amorphous SiO2 structure of typical density obtained via bond-switching moves, one NH3 molecule by r2SCAN on r2SCAN+rVV10 geometries (remark: not checked against measurements; the glass is a bond-switching model) → energy of solution at the energetically preferred site (w.r.t. the free gas, negative means bound, median of 5 model cells) -0.57 eV